| Crystal | Case | Method | Remark | Result |
|---|---|---|---|---|
| N-on-O substitutional defect near the amorphous HfO₂/amorphous InGaZn₄O₇ heterointerface | 6.5 Å into the amorphous InGaZn4O7 from interface 2, at a site bonded to 1 Ga + 1 In + 2 Zn | r2SCAN | one site in one model; a metastable level in HSE06; the glass itself may hold the carrier; includes a wider rearrangement of the stack; not converged with the cell's size; the same calculation in HSE06 missed its lab check | trap energy E_T − E_V for the +2/+1 transition, with respect to the a-InGaZn₄O₇ valence band 1.30 eV; trap energy E_T − E_V for the +1/0 transition, with respect to the a-InGaZn₄O₇ valence band 0.25 eV |
| N-on-O substitutional defect near the amorphous Al₂O₃/amorphous InGaZn₄O₇ heterointerface | 1.0 Å into the amorphous InGaZn4O7 from interface 1, at a site bonded to 1 Al + 2 Ga + 1 Zn | HISS | one site in one model; a metastable level in HSE06; the same calculation in HSE06 missed its lab check | trap energy E_T − E_V for the 0/-1 transition, with respect to the a-InGaZn₄O₇ valence band 1.77 eV |